Computed values

r²SCAN+rVV10 gives the reaction O-Mn(C5H5)* + H2 → O-MnH* + CpH (co-reactant's ligand exchange; following O-H* + MnCp2 → O-Mn(C5H5)* + CpH; the grafted Mn is bonded to one O and one OH of the surface) on OH-terminated α-cristobalite SiO2(101), 4.9 single SiOH/nm² (1.63 nm² surface cell) (remark: the reference surface isn't in its lowest form; the reference surface relaxed to a lower form) a net charge of the reacting Mn atom from Bader analysis of the transition state of 1.37 e.